La2AgP2O (space group C2/m) was studied in r2SCAN + SOC (remark: The undoped crystal's own electrons and holes change the coefficient by 10 μV/K or more up to 10¹⁹ per cm³ at 600 K and up to 10²⁰ at 900 K, and the second set's often at heavier doping and lower temperature too. Those values hang on the gap, and on giving electrons and holes the same relaxation time. r2SCAN usually makes a gap too narrow. HSE06 gives these bands a gap of 0.57 eV), where its intrinsic carrier conc. (T = 300 K) equals 3.1e+16 cm^-3, its intrinsic carrier conc. (T = 600 K) equals 2.5e+18 cm^-3 and its intrinsic carrier conc. (T = 900 K) equals 1.4e+19 cm^-3. Within HSE06 + SOC, BaP2 (space group P2_1/c) is found to have an intrinsic carrier conc. (T = 600 K) of 1.4e+15 cm^-3 and an intrinsic carrier conc. (T = 900 K) of 1.2e+17 cm^-3. Within r2SCAN + SOC, ordered CuIn0.5Al0.5Se1.5S0.5 (space group P1) (remark: The undoped crystal's own electrons and holes change the coefficient by 10 μV/K or more up to 10¹⁹ per cm³ at 900 K, and the second set's often at heavier doping and lower temperature too. Those values hang on the gap, and on giving electrons and holes the same relaxation time. r2SCAN usually makes a gap too narrow. HSE06 gives these bands a gap of 1.55 eV) is found to have an intrinsic carrier conc. (T = 600 K) of 1.4e+16 cm^-3 and an intrinsic carrier conc. (T = 900 K) of 4e+17 cm^-3. Within HSE06 + SOC, ordered CuIn0.5Ga0.5Se2 (space group I-4) is found to have an intrinsic carrier conc. (T = 600 K) of 7.4e+14 cm^-3 and an intrinsic carrier conc. (T = 900 K) of 4.3e+16 cm^-3. SrAg2SnSe2S2 (space group C2) was studied in HSE06 + SOC, where its intrinsic carrier conc. (T = 600 K) equals 4.7e+15 cm^-3 and its intrinsic carrier conc. (T = 900 K) equals 1.3e+17 cm^-3. L12 TaIr3 (space group Pm-3m) was studied in r2SCAN + SOC (remark: The undoped crystal's own electrons and holes change the coefficient by 10 μV/K or more up to 10²¹ per cm³ at 300 K, up to 10²¹ at 600 K and up to 10²¹ at 900 K, and the second set's often at heavier doping and lower temperature too. Those values, of which some even have their sign reversed, hang on the overlap, and on giving electrons and holes the same relaxation time), where its intrinsic carrier conc. (T = 300 K) equals 5e+21 cm^-3, its intrinsic carrier conc. (T = 600 K) equals 5.1e+21 cm^-3 and its intrinsic carrier conc. (T = 900 K) equals 5.2e+21 cm^-3. Within r2SCAN + SOC, Sr3Co(CN)3 (space group P6_3/m) (remark: The undoped crystal's own electrons and holes change the coefficient by 10 μV/K or more up to 10¹⁸ per cm³ at 900 K, and the second set's often at heavier doping and lower temperature too. Those values hang on the gap, and on giving electrons and holes the same relaxation time. r2SCAN usually makes a gap too narrow. HSE06 gives these bands a gap of 1.68 eV) is found to have an intrinsic carrier conc. (T = 900 K) of 2e+17 cm^-3. Within r2SCAN + SOC, Cu2O (space group P21/m) (remark: The undoped crystal's own electrons and holes change the coefficient by 10 μV/K or more up to 10²⁰ per cm³ at 300 K, up to 10²⁰ at 600 K and up to 10²¹ at 900 K, and the second set's often at heavier doping and lower temperature too. Those values, of which some even have their sign reversed, hang on the overlap, and on giving electrons and holes the same relaxation time. r2SCAN can close a real gap. HSE06 gives these bands a gap of 0.35 eV) is found to have an intrinsic carrier conc. (T = 300 K) of 4.4e+19 cm^-3, an intrinsic carrier conc. (T = 600 K) of 5.5e+19 cm^-3 and an intrinsic carrier conc. (T = 900 K) of 7.5e+19 cm^-3. Within HSE06 + SOC, beta′-Mg9Si5 is found to have an intrinsic carrier conc. (T = 300 K) of 2.9e+17 cm^-3, an intrinsic carrier conc. (T = 600 K) of 5.3e+18 cm^-3 and an intrinsic carrier conc. (T = 900 K) of 2.1e+19 cm^-3. Within HSE06 + SOC, InTeSe3 (space group P2_1/m) is found to have an intrinsic carrier conc. (T = 300 K) of 2.3e+20 cm^-3, an intrinsic carrier conc. (T = 600 K) of 2.5e+20 cm^-3 and an intrinsic carrier conc. (T = 900 K) of 2.9e+20 cm^-3. Within r2SCAN + SOC, PtHg4 (space group Im-3m) (remark: The undoped crystal's own electrons and holes change the coefficient by 10 μV/K or more up to 10²¹ per cm³ at 300 K, up to 10²¹ at 600 K and up to 10²¹ at 900 K, and the second set's often at heavier doping and lower temperature too. Those values hang on the overlap, and on giving electrons and holes the same relaxation time. HSE06 gives these bands no gap) is found to have an intrinsic carrier conc. (T = 300 K) of 6.1e+20 cm^-3, an intrinsic carrier conc. (T = 600 K) of 6.5e+20 cm^-3 and an intrinsic carrier conc. (T = 900 K) of 7e+20 cm^-3. Within r2SCAN + SOC, CdInPS (space group R3m) is found to have an intrinsic carrier conc. (T = 600 K) of 1.9e+14 cm^-3 and an intrinsic carrier conc. (T = 900 K) of 1.7e+16 cm^-3. Within r2SCAN + SOC, Ca2AgSi3 (space group Fmmm) (remark: The undoped crystal's own electrons and holes change the coefficient by 10 μV/K or more up to 10²¹ per cm³ at 300 K, up to 10²¹ at 600 K and up to 10²¹ at 900 K, and the second set's often at heavier doping and lower temperature too. Those values, of which some even have their sign reversed, hang on the overlap, and on giving electrons and holes the same relaxation time. r2SCAN can close a real gap. HSE06 gives these bands no gap) is found to have an intrinsic carrier conc. (T = 300 K) of 7.8e+20 cm^-3, an intrinsic carrier conc. (T = 600 K) of 8.1e+20 cm^-3 and an intrinsic carrier conc. (T = 900 K) of 8.7e+20 cm^-3. Within r2SCAN + SOC, ErH3 (space group P-3c1) (remark: The undoped crystal's own electrons and holes change the coefficient by 10 μV/K or more up to 10¹⁹ per cm³ at 300 K, up to 10²⁰ at 600 K and up to 10²⁰ at 900 K, and the second set's often at heavier doping and lower temperature too. Those values hang on the gap, and on giving electrons and holes the same relaxation time. r2SCAN can close a real gap. In the DFT code and without spin-orbit coupling, HSE06 gives these bands a gap of 0.15 eV) is found to have an intrinsic carrier conc. (T = 300 K) of 1.3e+19 cm^-3, an intrinsic carrier conc. (T = 600 K) of 2.7e+19 cm^-3 and an intrinsic carrier conc. (T = 900 K) of 4.2e+19 cm^-3. Within r2SCAN + SOC, Li2BaSi (space group Pmmn) (remark: The undoped crystal's own electrons and holes change the coefficient by 10 μV/K or more up to 10²⁰ per cm³ at 300 K, up to 10²⁰ at 600 K and up to 10²⁰ at 900 K, and the second set's often at heavier doping and lower temperature too. Those values hang on the overlap, and on giving electrons and holes the same relaxation time. r2SCAN can close a real gap. HSE06 gives these bands no gap) is found to have an intrinsic carrier conc. (T = 300 K) of 1.1e+20 cm^-3, an intrinsic carrier conc. (T = 600 K) of 1.5e+20 cm^-3 and an intrinsic carrier conc. (T = 900 K) of 1.9e+20 cm^-3. Ca2Sb2O2Se3 (space group C2/m) was studied in r2SCAN + SOC (remark: The undoped crystal's own electrons and holes change the coefficient by 10 μV/K or more up to 10¹⁸ per cm³ at 600 K and up to 10¹⁹ at 900 K, and the second set's often at heavier doping and lower temperature too. Those values hang on the gap, and on giving electrons and holes the same relaxation time. r2SCAN usually makes a gap too narrow. HSE06 gives these bands a gap of 0.63 eV), where its intrinsic carrier conc. (T = 300 K) equals 3.6e+15 cm^-3, its intrinsic carrier conc. (T = 600 K) equals 5.8e+17 cm^-3 and its intrinsic carrier conc. (T = 900 K) equals 4.4e+18 cm^-3.